Computed values

At the HSE06 at r2SCAN's lattice level, a defect pair of a carbon atom occupying a silicon lattice site and hydrogen at an interstitial site in alpha-quartz SiO2 (q = +1, point group C1) shows a H–O bond length at the defect of 0.965 angstrom, a H···O distance from the defect H atom to the nearest acceptor it points toward of 2.188 angstrom and a mean C–O distance (defect C to 3 O neighbours) of 1.274 angstrom.

According to RPBE at r2SCAN's lattice, a defect pair of a zinc atom occupying an aluminum lattice site and hydrogen at an interstitial site in alpha-Al2O3 (q = 0, point group C1) has a H–O bond length at the defect of 1.000 angstrom and a H···O distance from the defect H atom to the nearest acceptor it points toward of 1.724 angstrom.

At the PBEsol at r2SCAN's lattice level, interstitial H next to interstitial O in monoclinic HfO2 (P21/c) (charge +1, at a 3-fold site of O, C1 symmetry) shows a H–O bond length at the defect of 0.996 angstrom, a H···O distance from the defect H atom to the nearest acceptor it points toward of 1.808 angstrom and an O–O bond length at the defect of 1.487 angstrom.

At the RPBE at r2SCAN's lattice level, a defect pair of a scandium atom occupying a hafnium lattice site and hydrogen at an interstitial site in HfZrO4 (Pc, no. 7) (polar orthorhombic phase, alternating Hf and Zr (001) layers, charge state +1, C1 symmetry) shows a H–O bond length at the defect of 0.982 angstrom and a H···O distance from the defect H atom to the nearest acceptor it points toward of 1.857 angstrom.